Calculated properties

compound	system	theory	remark	result
two-atom system of uncharged F and Tl in free space	classical trajectories on the repulsive branch of the lowest potential curve found, at the stated c.m. energy	scalar-relativistic LDA	not checked against measurements	transport cross section at 100 eV 3.41 Å²; transport cross section at 300 eV 2.08 Å²; transport cross section at 1000 eV 1.08 Å²; transport cross section at 3000 eV 0.526 Å²
Mo/Mo via interface, bcc (110) on both sides, with 35.6 O atoms/nm² at the interface	written bottom/top, parallel close-packed rows	r2SCAN	an idealized interface; a lower structure may exist	⟨q_Bader⟩ of interlayer O -1.09 e; minimum O–Mo separation 1.71 Å
indium zinc oxide (amorphous, 1 In per 5 Zn)	O atom (bonded to 1 In and 3 Zn; 3.33 Å from the defect) at interstitial H (charge -1; as a hydroxyl; nearest metals Zn at 2.3 Å, Zn at 2.3 Å, Zn at 2.6 Å, Zn at 2.7 Å and Zn at 2.9 Å)	r2SCAN	not checked against measurements; a learned potential made the glass; it may ionize in a larger cell; metals trap two of the electrons, and in HSE06 such forms are almost never as stable as charge +1; without the cell's charged background, about 0.2 eV higher per unit of positive charge; with the core hole its sign may differ	initial-state O 1s core-level binding energy shift relative to the O average in the defect-free film -0.75 eV; initial-state chemical shift of the O 1s XPS binding energy from the same atom's defect-free value -0.15 eV
layer of Si adatoms on the Si-terminated (111) surface of NiSi2	1.15 nm² of surface per periodic cell	rev-vdW-DF2	-	Φ at 0.9 adsorbates per nm² 4.89 eV; mean Bader partial charge summed over each adsorbate, at 0.9 adsorbates per square nanometer 0.14 e; Φ at 2.6 adsorbates per nm² 5.08 eV; mean Bader partial charge summed over each adsorbate, at 2.6 adsorbates per square nanometer 0.17 e; Φ at 7.8 adsorbates per nm² 4.73 eV; mean Bader partial charge summed over each adsorbate, at 7.8 adsorbates per square nanometer 0.07 e